Computed values

- bare W(110) versus β-Si3N4(0001) with 6.0 OH and 6.0 NH per nm², initial uptake of tetrakis(dimethylamido)hafnium after the inhibitor acetic acid (100 Pa; a layer with a one-molecule gap in each cell wherever it stays), precursor at 10 Pa: transition-state theory on rev-vdW-DF2//r²SCAN+rVV10 (no better than guessing on published processes) (remark: this method missed its lab check on sticking probabilities; first steps on ideal surfaces, not a film's selectivity; the slab has a lower form; this approach missed its lab check on selectivity; uptake on W(110) is rough) log10 of the uptake rate on W(110) over that on hydroxylated Si₃N₄ at 150 °C -32.1, log10 of the uptake rate on W(110) over that on hydroxylated Si₃N₄ at 250 °C -28.0, log10 of the uptake rate on W(110) over that on hydroxylated Si₃N₄ at 350 °C -24.9